Calculated properties

rev-vdW-DF2 predicts that GeSc4Te7 [P-3m1, no. 164] has a formation energy per atom of -1.01 eV per atom.
TPSS predicts that Hf2MoCN2 [P-3m1, no. 164] (remark: doubtful: it includes the strain energy of another functional's geometry) has a formation energy per atom of -1.07 eV per atom.